First-principles data

Compound & System & Theory & Remark & Result \\
\hline
ZnO:Zr (P6₃mc) with [Zr] = 8.8×10²⁰ cm⁻³ (2.08% of Zn sites) & periodic neutral impurities, r2SCAN lattice of the undoped host, spin-orbit coupling neglected & HSE06 on r2SCAN geometries & not checked against measurements & electron Fermi energy (EF − Ec) from the unperturbed host band structure at the same carrier concentration 1.443 eV; rigid-band density of states at the Fermi level of the undoped host at the same electron concentration 2.5e+21 per eV per cm³ \\
fluorine-doped In2O3 (Ia-3) with [F_O] = 1.9×10²¹ cm⁻³ (4.17% of that sublattice) & periodic neutral impurities, r2SCAN lattice of the undoped host, spin-orbit coupling neglected & LAK on r2SCAN geometries & not checked against measurements & Fermi level relative to the conduction band minimum 1.647 eV \\
cubic SiC (3C, F-43m) doped with 7.6×10²⁰ cm⁻³ As (1.56% of the Si sites) & periodic neutral impurities, r2SCAN lattice of the undoped host, spin-orbit coupling neglected & DFT-r2SCAN & not checked against measurements & Fermi level referenced to the CBM in the charged, jellium-compensated undoped cell with as many conduction electrons 0.422 eV \\
InGaZnO4:W (R3m, 11.1% substitution on the Zn site, [W] = 1.4×10²¹ cm⁻³) & Ga/Zn layer-ordered crystal, periodic neutral dopants on Cs sites, pristine r2SCAN cell, no SOC & TASK on r2SCAN geometries & not checked against measurements & electron Fermi energy (EF − Ec) from the unperturbed host band structure at the same carrier concentration 1.793 eV; rigid-band density of states at the Fermi level of the undoped host at the same electron concentration 3.1e+21 per eV per cm³ \\
InGaZnO4:Y (R3m, 25% substitution on the Zn site, [Y] = 3.1×10²¹ cm⁻³) & Ga and Zn ordered into separate layers, periodic impurities in the neutral charge state, lattice vectors from r2SCAN before doping, SOC off & HSE06 on r2SCAN geometries & not checked against measurements & Fermi level referenced to the CBM in the charged, jellium-compensated undoped cell with as many conduction electrons 2.116 eV \\
GaAs (space group F-43m) doped with 8.1×10²⁰ cm⁻³ Si occupying 3.7% of the Ga sublattice & periodic neutral impurities, r2SCAN lattice of the undoped host, spin-orbit coupling neglected & LAK on r2SCAN geometries & not checked against measurements & electron Fermi energy (EF − Ec) from the unperturbed host band structure at the same carrier concentration 0.620 eV; rigid-band density of states at the Fermi level of the undoped host at the same electron concentration 5.5e+21 per eV per cm³ \\
InGaZnO4:Ti (R3m, 25% substitution on the Zn site, [Ti] = 3.1×10²¹ cm⁻³) & Ga and Zn ordered into separate layers, periodic impurities in the neutral charge state, lattice vectors from r2SCAN before doping, SOC off & HSE06 on r2SCAN geometries & not checked against measurements; dopant states pin the Fermi level, so the carrier count is an estimate & electron Fermi energy (EF − Ec) from the unperturbed host band structure at the same carrier concentration 1.876 eV; rigid-band density of states at the Fermi level of the undoped host at the same electron concentration 2.9e+21 per eV per cm³ \\
P42/mnm SnO2 with [Br_O] = 1.7×10²¹ cm⁻³ (3.12% of O sites) & periodic array of neutral dopants, at the undoped r2SCAN lattice, site symmetry m, no spin-orbit coupling & HSE06 on r2SCAN geometries & not checked against measurements; another form is close in energy, and other methods may prefer it & Fermi level referenced to the CBM in the charged, jellium-compensated undoped cell with as many conduction electrons 1.672 eV \\
InAs (F-43m) with S on 3.7% of the As sites (6.6×10²⁰ cm⁻³) & periodic array of neutral dopants, at the undoped r2SCAN+rVV10 lattice, no spin-orbit coupling & HSE06 on r2SCAN geometries & not checked against measurements; the Fermi level is uncertain; the sampled k-points may miss some valleys & Fermi level relative to the conduction band minimum 1.442 eV \\
InGaZnO4 (space group R3m) with 6.25% W substitution on the In sublattice (7.7×10²⁰ cm⁻³) & crystal with Ga and Zn in separate layers, periodic array of neutral dopants, at the undoped r2SCAN lattice, site symmetry 3m, no spin-orbit coupling & DFT-r2SCAN & not checked against measurements; the band is ill-defined, so it's taken as rigid; dopant states pin the Fermi level, so the carrier count is an estimate & Fermi level relative to the conduction band minimum 0.718 eV \\
Si-site P-doped Si3Ge (P-4m2, P/(P+Si) = 2.08%, N_P = 7.5×10²⁰ cm⁻³) & ordered alloy, periodic array of neutral dopants, site beside 4 Si, at the undoped r2SCAN lattice, site symmetry -42m, no spin-orbit coupling & HSE06 on r2SCAN geometries & not checked against measurements; another form is close in energy, and other methods may prefer it; the sampled k-points may miss some valleys & Fermi level relative to the conduction band minimum 0.367 eV \\
heavily hydrogen-doped SnO2 (P42/mnm) with 1.56% oxygen-site substitution (8.6×10²⁰ cm⁻³) & periodic neutral impurities, r2SCAN lattice of the undoped host, spin-orbit coupling neglected & DFT-r2SCAN & not checked against measurements; the Fermi level is uncertain & Fermi level relative to the conduction band minimum 0.927 eV \\
2H-WS2 (P63/mmc) containing 2.3×10²¹ cm⁻³ substitutional Br_S defects (6.25% of S sites) & layered bulk, periodic dopants (q = 0), undoped r2SCAN+rVV10 cell, w/o SOC & LAK on r2SCAN+rVV10 geometries & not checked against measurements & electron Fermi energy (EF − Ec) from the unperturbed host band structure at the same carrier concentration 0.268 eV; rigid-band density of states at the Fermi level of the undoped host at the same electron concentration 1.6e+22 per eV per cm³ \\
hexagonal GaN (P63mc) with O substituting for 6.25% of the N atoms (2.7×10²¹ cm⁻³) & periodic neutral impurities, r2SCAN lattice of the undoped host, spin-orbit coupling neglected & TASK on r2SCAN geometries & not checked against measurements; the Fermi level is uncertain & Fermi level relative to the conduction band minimum 1.850 eV \\
InGaZnO4:Zr (R3m, 11.1% substitution on the Ga site, [Zr] = 1.4×10²¹ cm⁻³) & Ga and Zn ordered into separate layers, periodic impurities in the neutral charge state, lattice vectors from r2SCAN before doping, SOC off & DFT-r2SCAN & not checked against measurements & electron Fermi energy (EF − Ec) from the unperturbed host band structure at the same carrier concentration 1.338 eV; rigid-band density of states at the Fermi level of the undoped host at the same electron concentration 2.1e+21 per eV per cm³ \\
ZnO:Ga (P6₃mc) with [Ga] = 5.9×10²⁰ cm⁻³ (1.39% of Zn sites) & periodic neutral impurities, r2SCAN lattice of the undoped host, spin-orbit coupling neglected & TASK on r2SCAN geometries & not checked against measurements & Fermi level referenced to the CBM in the charged, jellium-compensated undoped cell with as many conduction electrons 0.793 eV \\